compound, space group, case, functional, remark, result
P42/nmc-phase Hf0.25Zr0.75O2 (tetragonal), -, "stress-free, one quasi-random Zr24Hf8O64 cell", DFT (PBEsol), not checked against measurements, mean optical permittivity 5.49
monoclinic ZrO2, P21/c, "Hg on Zr's site, net spin 1 μB at charge +1 and 0 μB at charge 0, in a metastable form at charge +1", DD-r2SCAN + one-dimensional multiphonon theory with HSE06 coupling, "the host also self-traps holes; from an extrapolated curve; such values missed their lab check badly, and real capture can be far faster", direct multiphonon capture cross-section at 300 K (hole capture at charge 0) 1.8e-15 cm²
single molybdenum adatom on Mo(110) under a 3% biaxial compressive strain, -, -, r2SCAN+rVV10, -, distance to the nearest Mo atom (at its lowest site) 2.40 Å; height above the clean surface's outermost atom (at its lowest site) 1.86 Å; Bader charge (at its lowest site) -0.07 e; magnitude of its Hirshfeld spin moment (at its lowest site) 0.00 μB
gas-phase ion-pair formation e⁻ + i-C3F7OCH3 → i-C3F7⁻ + OCH3⁺ (rearranged) + e⁻, -, parent molecule: heptafluoroisopropyl methyl ether, B2GP-PLYP-D3(BJ)//ωB97X-D3(BJ), not checked against measurements, thermochemical threshold energy at 0 K 8.52 eV
gas-phase reaction CrBr4 → CrBr3 + Br, -, -, a collision-limit estimate on CCSD(T)//PBE0-D3(BJ), not checked against measurements; the program warned about an electronic state, log10 of an upper bound on the high-pressure rate constant in s⁻¹ (200 °C) -7.2; log10 of an upper bound on the high-pressure rate constant in s⁻¹ (300 °C) -2.9; log10 of an upper bound on the high-pressure rate constant in s⁻¹ (400 °C) 0.1
a-InGaZnO (In:Ga:Zn = 1:1:2), -, "Zn atom (bonded to 4 O; to 3 O without the defect; 3.86 Å from the defect) at an O vacancy holding two H (charge 0; as two H on metals; the missing O was bonded to 1 In, 1 Ga and 2 Zn; nearest metals In at 1.9 Å, Zn at 2.4 Å, Zn at 2.4 Å, Ga at 2.7 Å and Zn at 3.4 Å)", LAK on r2SCAN geometries, such values missed their lab check; a learned potential made the glass; includes a lasting rearrangement of the glass, quadrupole coupling C_Q of ⁶⁷Zn 21.4 MHz
polar orthorhombic (Pca21) ZrO2 with Te on 6.25% of the cation sites, -, "stress-free, one quasi-random Zr30Te2O64 cell, uniform polarization reversal through the tetragonal structure", DFT (PBEsol), the same calculation in r2SCAN+rVV10 missed its lab check; real films switch at far lower fields, intrinsic coercive field from the path's steepest slope (forward) 15.7 MV/cm; intrinsic coercive field from the path's steepest slope (backward) 15.7 MV/cm
monoclinic HfO2, "P2_1/c, No. 14", "Hf-site Si complexed with an O vacancy (SiHf–VO), charge +1, spin 1/2, on the O site with 3 Hf at a mean 2.08 Å, about C1 symmetry, nucleus: Hf with 7 O at 2.02 to 2.36 Å, 3.46 Å from the atom with the most spin", DD-PBE0 on HSE06 geometries, this charge is never the stable one, net spin on the atom (in its Voronoi cell) 0.004 electrons
RhSi, P213, "free-standing 0.59 nm diameter [110] nanowire, 14 atoms per repeat, as Rh7Si7, 300 K, current along the wire", PBEsol + non-self-consistent spin-orbit coupling on rescaled r2SCAN geometries, not checked against measurements, ballistic conductance 1.61 G₀; ballistic conductance per cross-sectional area 0.461 ×10¹⁵ S/m²; ratio to the bulk's ballistic conductance per area 4.65; ratio to the bulk's conductivity (at the same constant relaxation time) 3.79
Pd2Si, "P-62m, No. 189", "N bound to the Pd vacancy, the lowest of the inequivalent Pd sites, N next to 2 Si", r2SCAN+rVV10 on rescaled r2SCAN geometries, not checked against measurements, "binding energy of interstitial N to the vacancy (positive if they attract, without zero-point energy) 0.60 eV; binding energy of interstitial N to the vacancy (positive if they attract, with zero-point energy from r2SCAN) 0.59 eV"
Pd2In, "Pnma, No. 62", "r2SCAN structure, axes b < a < c", LAK, -, mean Fermi velocity 7.62 ×10⁵ m/s
missing O atom near the interface of amorphous Al2O3 with amorphous In3GaZn2O8, -, 0.4 Å into the amorphous Al2O3 from interface 2, r2SCAN meta-GGA, one site in one model; shallow levels aren't counted; a nearby site is lower; a lower state of another sort isn't counted; includes a wider rearrangement of the stack; a lower structure may be missing, stable charge across the gap of amorphous In3GaZn2O8 2 e
wurtzite Al0.75Sc0.25N with 4.17% B on the cation sublattice, -, "stress-free, one quasi-random Al34Sc12B2N48 cell, single domain", r2SCAN+rVV10, this method missed its lab check, "piezoelectric constant d33 14.6 pm/V; piezoelectric constant d31 -5.4 pm/V; piezoelectric constant d15 -1.9 pm/V; piezoelectric constant d33,f of a clamped film (along c) 8.93 pm/V"
wz-AlN:Sc (33.3 at.% of cations) with Sc in unbroken [0001] columns, -, "stress-free, Al32Sc16N48 cell", r2SCAN meta-GGA, the same calculation in r2SCAN+rVV10 missed its lab check, optical permittivity perpendicular to c 4.97; optical permittivity along c 5.15
"β-Si3N4(0001) with 6.0 OH and 6.0 NH per nm², carrying the product of O-H* + MoF6 → O-MoF5* + HF", -, "H2 adsorbed, 1.50 nm² cell, gas at 10 Pa", transition-state theory on rev-vdW-DF2//r2SCAN+rVV10, not checked against measurements; the slab has a lower form, "log10 of the equilibrium fractional coverage by the intact molecule, ignoring reactions (250 °C) -7.9"
clean W(110), -, "reaction [C6H13S]* + HfCp(NMe2)3 → NMe2* + [C6H13S]Hf(C5H5)(NMe2)2 (HfCp(NMe2)3 = (cyclopentadienyl)tris(dimethylamido)hafnium) at a full inhibitor layer of hexanethiol (bound by HexSH → C6H13S* + ½ H2; 6.1 per nm²), less one molecule per cell,, 1.48 nm² cell, gas at 10 Pa", transition-state theory on optB88-vdW//r2SCAN+rVV10, "not checked against measurements; from a constrained structure, not a true saddle; the final products' energy is unknown; the reference layer relaxed to a lower form; with estimated vibrations", "log10 of the net rate per site in s⁻¹, ignoring competing reactions (150 °C) -86.5; log10 of the net rate per site in s⁻¹, ignoring competing reactions (250 °C) -71.4; log10 of the net rate per site in s⁻¹, ignoring competing reactions (350 °C) -61.0"
gaseous RuFCl⁺, -, "quartet, cation of: chlorofluororuthenium", ωB97X-D3(BJ), -, harmonic wavenumber (mode 1 of 3 in ascending order) 132 cm-1; harmonic wavenumber (mode 2 of 3 in ascending order) 488 cm-1; harmonic wavenumber (mode 3 of 3 in ascending order) 754 cm-1
a-InGaZnO (In:Ga:Zn = 1:1:4), -, "Zn atom (bonded to 4 O at 1.91 to 2.00 Å), defect-free, quenched sample 2", r2SCAN with semicore states, such values missed their lab check; a learned potential made the glass, quadrupole coupling C_Q of ⁶⁷Zn -20.0 MHz
free pair of neutral lithium and chlorine atoms, -, "lowest electronic state found, spin-unrestricted", scalar-relativistic r2SCAN, -, expectation value of S² (1.2 Å apart) 0.00; expectation value of S² (1.3 Å apart) 0.00; expectation value of S² (1.4 Å apart) 0.00; expectation value of S² (1.5 Å apart) 0.00
reduced-density amorphous InGaZnO4 (ρ = 5.24 g cm⁻³), -, "Zn atom (bonded to 4 O at 1.93 to 2.10 Å), defect-free, quenched sample 7", HSE06 on r2SCAN geometries, such values missed their lab check; a learned potential made the glass, quadrupole coupling C_Q of ⁶⁷Zn 21.0 MHz
ordered Hf0.5Zr0.5O2, "Pc, No. 7", "O-site C (CO), polar orthorhombic phase, Hf and Zr in alternate (001) planes, charge +1, spin 1/2, on the O site with 2 Hf and 2 Zr at a mean 2.19 Å, about C1 symmetry, nucleus: Zr with 7 O at 2.04 to 2.27 Å, 4.52 Å from the atom with the most spin", DD-PBE0 on HSE06 geometries, this charge is never the stable one, quadrupole coupling eQVzz/h of ⁹¹Zr -19.4 MHz; net spin on the atom (in its Voronoi cell) 0.006 electrons
aqueous [NiF2(H2O)4]⁺/[NiF2(H2O)4] redox couple, -, -, LC-ωPBE-D3(BJ)/SMD//B3LYP-D4 with no outer waters and a literature proton hydration energy, the same calculation in ωB97M-V/SMD missed its lab check; the method's mean absolute error on like measurements is 0.44 V, standard reduction potential vs SHE 2.32 V
clean Ru(0001), -, "inhibitor layer of butanoic acid (bound by nPrCOOH → C4H7O2* + ½ H2), 1.57 nm² cell", RPBE//r2SCAN+rVV10, r2SCAN+rVV10 missed its lab check on layers' densities and losses, reaction energy per added molecule (from 4.4 to 5.1 per nm²) 0.55 eV; reaction energy per added molecule (from 5.1 to 5.7 per nm²) 0.59 eV; reaction energy per added molecule (from 5.7 to 6.3 per nm²) 2.85 eV; reaction energy per added molecule (from 6.3 to 7 per nm²) 3.26 eV
TiAl3, I4/mmm, "Cl trapped at a vacancy of Ti, Cl next to 3 Ti and 9 Al, one Al atom moved from its own site to a site of Ti", r2SCAN meta-GGA, -, shortest Cl-Ti distance 2.42 Å; shortest Cl-Al distance 2.92 Å; distance of Cl from the nearest ideal Al site (a vacated one) 0.17 Å